First-principles data

Co(iPr-dad) adsorbed on Co/Si-terminated CoSi2(110), iPr-dad: 1,4-diisopropyl-1,4-diazabutadiene by rev-vdW-DF2 -> smallest bond length between N of the adsorbate and Co of the surface 1.98 Å